Calculated properties

| crystal | space group | system | functional | remark | result |
|---|---|---|---|---|---|
| a-InGaZnO$_4$ obtained at a quenching rate of 3 K ps⁻¹ | - | O atom (bonded to 1 In, 2 Ga and 1 Zn at 1.87 to 2.51 Å), pristine structure from quench run 3 | r2SCAN with semicore states | such values missed their lab check; a learned potential made the glass | ¹⁷O quadrupolar coupling constant C_Q 3.89 MHz |
| amorphous HfO$_2$ with 6.7 OH groups/nm² | - | C atom (in CHO2; bonded to H and 2 O) of reacted HCOOH (split into CHO2 (on Hf) and H (on O)), θ = 0.84 nm⁻² | r2SCAN ΔSCF on r2SCAN+rVV10 geometries | not checked against measurements; one small patch, and a learned potential made the glass; other products may be lower | initial-state part of the C 1s shift (relative to C bonded to H and 2 O in gaseous HCOOH) -0.67 eV |
| cubic BAs | F-43m | P on B's site, charge +1, 1 unpaired electron, no free-carrier scattering | HSE06 (partly with r2SCAN force constants) + T-matrix and Boltzmann transport | the same calculation in r2SCAN missed its lab check on dopants that give free carriers; leaves out scattering by the defect's spin or reorientation; rough, as its electronic state depends on the k-points | threshold defect concentration (10% decrease in lattice thermal conductivity κ$_{lat}$, 300 K) 4.4e+17 cm^-3; threshold defect concentration (50% decrease in lattice thermal conductivity κ$_{lat}$, 300 K) 4.6e+18 cm^-3 |
| Al-doped, O-deficient tetragonal Hf$_{0.5}$Zr$_{0.5}$O$_2$ (P42/nmc) with Al on 6.25% of cation sites and compensating vacancies on 1.56% of O sites | - | Hf$_{15}$Zr$_{15}$Al$_2$O$_{63}$ SQS supercell, one configuration, matched to the polar phase's (111) plane at -1% biaxial strain, own lowest-energy orientation | r2SCAN+rVV10 | this method missed its lab check; the tetragonal cell is distorted, and is tetragonal only on average | energy above the polar Pca2_1 film 3.5 meV per formula unit |
| wurtzite-phase GaN(0001) film with top and bottom RhAl(110) electrodes shorted together | - | 8 cation planes thick, CsCl-type RhAl strained to fit the film, abrupt single-domain model, at the interface that the polarization points toward | r2SCAN+rVV10 | not checked against measurements; the electrode is strained by up to 7.4% | interfacial separation (outermost film cations to first electrode plane) 2.46 angstrom; buckling of the first electrode layer 0.18 angstrom; areal Bader charge density of the nearer half of the electrode -1.28 e/nm²; average Bader charge per N atom in the film's outermost N layer -1.58 e; maximum height of the film's N atoms above its outermost cation plane -0.66 angstrom |
| MnP-type RhSi(011) (axes b < a < c), Si-terminated, with an atomic Rh adlayer | - | 1.58 nm² surface supercell | RPBE//rev-vdW-DF2 | not checked against measurements; lies above a mixture of thinner and denser layers in rev-vdW-DF2 | ΔE$_f$ per adsorbate at 2.5 nm^-2 vs. Rh(s), mean 0.32 eV; ΔE$_f$ per adsorbate at 5.1 nm^-2 vs. Rh(s), mean 0.32 eV |
| SiH$_3$I on Ni-terminated delta-Ni$_2$Si(100) (axes b < a < c) | - | - | rev-vdW-DF2 | this method missed its lab check | chemisorption or physisorption energy (negative if bound) -2.31 eV; ΔE$_{form}$ with SiH$_4$, HI and H$_2$ gases as the energy reference -2.96 eV |
| an isolated pair of neutral Cl and Rh atoms | - | lowest electronic state found, positive if the Rh end is positive | scalar-relativistic r2SCAN | - | μ at 2 Å separation 3.41 D |
| amorphous Al$_2$O$_3$ with 7.2 OH groups/nm² | - | surface Al atom (bonded to 5 O, and to O of the adsorbate; 2.0 Å below the adsorbate-free surface's top heavy atom) beside intact adsorbed MeOH, θ = 0.90 nm⁻² | HSE06 ΔSCF on r2SCAN+rVV10 geometries | one small patch, and a learned potential made the glass; the surface is metastable, as it has a lower form | Al 2p3/2 CLS relative to the substrate component 0.77 eV |
| zincblende gallium monoarsenide | F$\bar{4}$3m, cubic | point defect Mg$_{Ga}$, ground-state configuration in each charge state | DFT-HSE06 | - | shift of the defect formation energy on -1.5% hydrostatic volume change, q = -1, Fermi level pinned at the valence band maximum 48 meV; shift of the defect formation energy on +1.5% hydrostatic volume change, q = -1, Fermi level pinned at the valence band maximum -48 meV; strain-induced shift in formation energy under -2% in-plane biaxial strain on (001), q = -1, E$_F$ = E$_{VBM}$ -18 meV; strain-induced shift in formation energy under +2% in-plane biaxial strain on (001), q = -1, E$_F$ = E$_{VBM}$ -220 meV; formation energy relative to the unstrained crystal at -1% strain under [110] uniaxial stress, charge -1, Fermi energy at the valence band edge -43 meV; formation energy relative to the unstrained crystal at +1% strain under [110] uniaxial stress, charge -1, Fermi energy at the valence band edge -53 meV |
| an extra Na atom in amorphous Si2N2O | - | charge +1, mean over cells' lowest sites | DFT-r2SCAN | a learned potential made the glass; the guest binds to a flaw of the glass in some cells | Bader partial charge of sodium 0.90 e; total magnetic moment 0 μB |
| aqueous Si(OSiH$_3$)(OH)$_2$-OH + HF$_2$⁻ reaction (Si–O cleavage, SiO$_2$ cluster model) | - | associative attack at 1 molar etchant, with 3 more water molecules included explicitly | LC-ωPBE-D3(BJ)/SMD//B3LYP-D4 | this method missed its lab check | free energy of the pre-reaction complex with respect to the isolated reactants at 25 °C 9.8 kJ mol⁻¹; Gibbs energy of activation for TS1 measured from the separated reactants (Si-F formation and H transfer, 25 °C) 52.7 kJ mol⁻¹; Gibbs free energy at 25 °C of adduct intermediate Int1 referenced to the infinitely separated reactants 34.6 kJ mol⁻¹; Gibbs free energy of TS2 (2 H transfers) relative to the separated reactants at 25 °C 42.2 kJ mol⁻¹; ΔG(separated reactants → adduct Int2) at 25 °C 32.5 kJ mol⁻¹; relative Gibbs energy of TS3 (Si-O scission, 25 °C, separated reactants = 0) 38.6 kJ mol⁻¹ |